Computed values

Compound	Space group	Case	Method	Remark	DOS within ~0.2 eV of E_F [states/eV per atom]
GeSSe	P-3m1	-	rVV10	-	0.254
CaOsO2Se	P4/mmm	at 12 GPa	DFT-PBE	doubtful	0.431